Computed values

Q: What does r²SCAN+rVV10 give for the reaction O-H* + Ru(PhEt)(Et-chd) → O-Ru(Et-chd)(PhEt·H)* (Ru(PhEt)(Et-chd) = (1-ethyl-1,4-cyclohexadiene)(ethylbenzene)ruthenium) on methylated amorphous SiO2 (a model of SiOCH), with 2.8 Si-CH3 and 1.4 OH per nm² (1.45 nm² cell) (remark: this method missed its lab check on barriers; a lower path may exist; one patch of a glass that a learned potential made; the slab may have a lower form)?
A: The activation energy from the adsorbed state is 1.38 eV and the transition-state energy relative to the separated reactants is 0.47 eV.

Q: What does transition-state theory on r²SCAN+rVV10 give for the reaction Hf(OtBu)4 → Hf(OtBu)3* + OtBu* (Hf(OtBu)4 = tetrakis(tert-butoxo)hafnium) on clean (001) surface of C54-TiSi2 (1.57 nm² cell, gas at 10 Pa) (remark: this method missed its lab check on sticking probabilities; the product can fall back, so it assumes a further step that takes 1 s; the saddle may be that of another motion; the slab has a lower form)?
A: The log10(r_net / s⁻¹) per site at 150 °C, competing reactions neglected is 1.1, the log10(r_net / s⁻¹) per site at 250 °C, competing reactions neglected is 1.3, the log10(r_net / s⁻¹) per site at 350 °C, competing reactions neglected is 1.4 and the log10(r_net / s⁻¹) per site at 450 °C, competing reactions neglected is 1.5.

Task: estimate the HSE06 on r²SCAN geometries result for an O atom (bonded to 3 In and 1 Zn at 2.10 to 2.29 Å) in reduced-density amorphous InGaZnO4 (ρ = 5.53 g cm⁻³) (defect-free, quenched sample 5) (remark: such values missed their lab check; a learned potential made the glass).
Answer: ¹⁷O QCC (C_Q) 2.40 MHz

Task: estimate the PBE0-D3(BJ) result for the gas-phase reaction Lu(OEt)3 → LuH(OEt)2 + MeCHO (remark: not checked against measurements; the saddle lies below the separated products).
Answer: ΔH‡ (298 K), one step 134.9 kJ/mol and entropy of activation at 298 K and 1 bar (one step) -22 J/(mol K)

Q: What does RPBE//rev-vdW-DF2 give for the reaction MoCl5* + Si* → MoCl4* + SiCl* on Mo(111) (remark: this method puts whole depositions too far uphill)?
A: The ΔE_r (each adsorbed species calculated separately) is 0.35 eV.

Q: What does r²SCAN with HSE06 band edges + a hydrogenic model with r²SCAN's band mass give for interstitial B in tetragonal BaTiO3 [P4mm] (remark: the perfect host is probably unstable at 0 K; a lower state may be missing; the host's gap is unsure)?
A: The E(+3/+2) - E_VBM is 3.30 eV, the E_CBM - E(+3/+2) is 0.01 eV, the E(+2/+1) - E_VBM is 3.30 eV, the E_CBM - E(+2/+1) is 0.00 eV, the E(+1/0) - E_VBM is 3.31 eV and the E_CBM - E(+1/0) is 0.00 eV.

Q: What does LAK give for substitutional H_O in the a-Al2O3-based stack between TiN(001) electrodes, O excess 5.2 nm⁻² (1.8 Å from the electrode's outer plane at interface 1, at a site bonded to 2 Al + 1 Ti, 8.6×10¹³ per cm²) (remark: one site in one model; not checked against measurements)?
A: The E_form (E_F = electrode Fermi level, μ referenced to molecular H2 and O2) is 4.80 eV.

Q: What does PBEsol on r²SCAN geometries give for an extra Ru atom in amorphous La2Si2O7 (Fermi level at mid-gap) (remark: not checked against measurements; a learned potential made the glass)?
A: The preferred charge state is 2 e.

Task: estimate the DFT-HSE06 result for oxygen vacancy (V_O) close to the interface between amorphous Al2O3 and amorphous InGaZnO4 (5.1 Å into the amorphous InGaZnO4 from interface 1, at a site bonded to 2 Ga + 2 Zn) (remark: one site in one model; a metastable level; the glass itself may hold the carrier; this method missed its lab check; includes rebonding).
Answer: ε_vert(0→+1) − E_VBM(a-InGaZnO4) 1.18 eV, Franck-Condon relaxation energy in charge state +1 after the vertical transition from 0 1.28 eV and mass-weighted distortion ΔQ (+1/0) 7.8 amu^½ Å

Task: estimate the transition-state theory on optB88-vdW//r²SCAN+rVV10 result for tricarbonyl(2,3-dimethylbutadiene)ruthenium adsorbed on amorphous MoO3 with 4.1 OH/nm² (model of the native oxide on Mo) (1.46 nm² cell) (remark: not checked against measurements; an electron probably moves on adsorption; one patch of a glass that a learned potential made).
Answer: Arrhenius activation energy E_a,des for desorption of the intact molecule, T = 250 °C 1.03 eV, base-10 logarithm of the rate constant for desorption of the intact molecule in s⁻¹ at 150 °C 6.3, base-10 logarithm of the rate constant for desorption of the intact molecule in s⁻¹ at 250 °C 8.7, base-10 logarithm of the rate constant for desorption of the intact molecule in s⁻¹ at 350 °C 10.2 and base-10 logarithm of the rate constant for desorption of the intact molecule in s⁻¹ at 450 °C 11.4

Q: What does RPBE//rev-vdW-DF2 give for the reaction HCN* → CN* + H* on Al/Ni-terminated NiAl(110) precovered with 7.5 Al(CH3) per nm² (0.94 nm² cell) (remark: the barrier may be too high, as the path starts above the reactants' lowest state; the saddle has no imaginary mode on a rigid slab; the layer rearranges into a higher form than its reference, and a lower one may exist)?
A: The saddle-point energy with respect to the gaseous reactant is 2.31 eV and the transition-state destabilization relative to the clean surface, both energies referenced to the gas (positive = less stable) is 1.65 eV.

Q: What does RPBE//r²SCAN+rVV10 give for the reaction Hf* + 4 Cl* + H(Me2amd)(g) → Hf vacancy + HfCl3(Me2amd)(g) + HCl(g) (Me2amd = N,N'-dimethylacetamidinate) at a top Hf atom (originally bonded to 4 O and 3 Cl) on Cl-covered monoclinic HfO2(-111), 9.2 Cl atoms/nm² (1.31 nm² cell) (remark: r2SCAN+rVV10 missed its lab check on which materials etch; includes the strain of a crowded layer; may include a rearrangement of the surface)?
A: The overall energy of reaction per atom etched is -2.20 eV.

Q: What does DFT-PBEsol give for tetragonal ZrO2 in P42/nmc with Ge at 6.25% of the cation sites and uncompensated O vacancies at 1.56% of the O sites (stress-free, one quasi-random Zr30Ge2O63 cell) (remark: the same calculation in r2SCAN+rVV10 missed its lab check)?
A: The ΔE vs. Pca2_1 is -13.6 meV per formula unit.

Q: What does DFT-HSE06 give for a near-interface Si dangling bond backed by three O, SiO2 on Si0.75Ge0.25(110) strained to Si (4.3 Å into the amorphous SiO2 from interface 2) (remark: one site in one model; one charge is only metastable; this method missed its lab check)?
A: The energy of the 0/-1 transition level relative to the valence-band edge of Si0.75Ge0.25 is 1.73 eV, the CTL (0/-1) depth below the Si0.75Ge0.25 CBM is -0.84 eV, the trap energy E_T − E_V for the 0/-1 transition, with respect to the a-SiO2 valence band is 5.59 eV and the (0/-1) charge transition level below the CBM of amorphous SiO2 is 1.88 eV.

Task: estimate the r²SCAN ΔSCF on r²SCAN+rVV10 geometries result for a C atom (in C8H24N4Ta; bonded to 3 H and N; one of 8 alike) of the adsorbed product of the step N-H* + Ta(NMe2)5 → N-Ta(NMe2)4* + HNMe2 on β-Si3N4(0001) with 6.0 NH2 and 6.0 NH per nm² (coverage 0.67 per nm²) (remark: not checked against measurements; the product may have lower forms).
Answer: core-level C 1s binding-energy shift (relative to C bonded to 3 H and N in gaseous Ta(NMe2)5) -1.23 eV, initial-state part of the C 1s shift (relative to C bonded to 3 H and N in gaseous Ta(NMe2)5) -0.42 eV and final-state (screening) part of the C 1s shift (relative to C bonded to 3 H and N in gaseous Ta(NMe2)5) -0.81 eV

Q: What does ωB97M-V/SMD//B3LYP-D4 with 12 explicit outer waters give for [RuF(OH)(H2O)4]⁺ dissolved in water (octahedral, doublet)?
A: The net intrinsic atomic orbital charge of the outer-sphere water molecules is 0.42 e.